DFT results

According to r²SCANh, Ba2HfSe4 (P21/m) (+2.25% shear strain between [100] and [010]) has a calculated VBM–CBM gap of 3.10 eV.
According to DFT-PBEsol, Zn₄S₂SeTe (P3m1, no. 156) has a calculated VBM–CBM gap of 0.32 eV.
According to HSE06@PBE, KAuH₂S₂ (Pm, no. 6) (fixed RbAuH₂S₂ cell) has a calculated VBM–CBM gap of 2.16 eV.
At the HSE12s level, Ga₅Al₃N₇As (P3m1, no. 156) shows a calculated VBM–CBM gap of 0.00 eV.
According to DD-r²SCANH, C₈H₈BrNO₂ (P2₁, no. 4) has a calculated VBM–CBM gap of 4.87 eV.
According to rev-vdW-DF2, RuRh₂Al₃ (P3̄m1, no. 164) (fixed RuNi₂Al₃ cell) has a calculated VBM–CBM gap of 0.00 eV.
According to rev-vdW-DF2, β-PbO (uniaxial [010] strain of +2%) has a calculated VBM–CBM gap of 2.00 eV. Experiment gives unstrained PbO (massicot (β), Pbcm) a band gap of 2.8 eV (approximate value).
According to non-SCC DFTB+LJ (tight binding), C₂₈H₁₆N₂ (C2/c, no. 15) ([010], [001] shear strain component = +1.2%) has a calculated VBM–CBM gap of 1.88 eV.
According to hybrid DFT (HSE06), MgZrAu (P4/nmm, no. 129) has a calculated VBM–CBM gap of 0.00 eV.
At the HSE06+D3(BJ) level, C2I4O2Pt2 (C2/c) (-2.25% biaxial strain in the (001) plane) shows a calculated VBM–CBM gap of 2.53 eV.
At the DFT (r2SCAN) level, In₂GaPBi₂ (I4̄m2, no. 119) shows a calculated VBM–CBM gap of 0.00 eV.
According to DFT (r2SCAN), Fe₅Pt₆Pd (Cmmm, no. 65) (spin-polarized, FM) has a calculated VBM–CBM gap of 0.00 eV.